DFT results

Formula & Space group & Method & Direction-averaged hole mass m$_h$ (harmonic mean) [mₑ] \\
\hline
NbO$_6$Pb$_2$Sc & No. 38 & GGA-PBEsol & 0.619 \\